Compound; Space group; Method; log-log slope of magnetic moment versus volume; Bulk modulus [GPa]
Fe2Rh3Pt3; Pmmm; r2SCAN meta-GGA; 0.52; 248